According to DFT (r2SCAN), As2Bi3SbY6 (C2/m, no. 12) (3 GPa) has a lattice parameter along the a axis of 18.67 Å, a b-axis length of 4.265 Å, a c of 8.587 Å, a mass density of 7.157 g cm⁻³, a ⟨d_NN⟩ of 2.957 Å and a d_min(Sb–first shell) of 3.013 Å.
At the DFT (r2SCAN) level, Hf3N2Ti (Amm2, no. 38) (under biaxial strain of +1% in the (001) plane) shows a lattice parameter along the a axis of 3.225 Å, a b-axis length of 7.589 Å, a c of 7.230 Å, a mass density of 11.47 g cm⁻³, a ⟨d_NN⟩ of 2.167 Å and a d_min(Ti–first shell) of 2.110 Å.